Calculated properties

| Formula | Case | Functional | Remark | Peak position of the electron-impact ionization cross section [eV] |
|---|---|---|---|---|
| gaseous AlCl2Br | name: bromodichloroaluminium | binary-encounter-Bethe (BEB) theory on G0W0 levels//ωB97X-D3(BJ) | not checked against measurements | 65 |
| gaseous GaMe2(OtBu) | name: (tert-butoxo)dimethylgallium | binary-encounter-Bethe (BEB) theory on G0W0 levels//ωB97X-D3(BJ) | not checked against measurements | 76 |
| gaseous Ga(allyl)3 | name: tris(allyl)gallium | binary-encounter-Bethe (BEB) theory on G0W0 levels//ωB97X-D3(BJ) | not checked against measurements | 71 |
| gaseous SiH(OMe) | name: hydrido(methoxo)silicon | binary-encounter-Bethe (BEB) theory on G0W0 levels//ωB97X-D3(BJ) | not checked against measurements | 70 |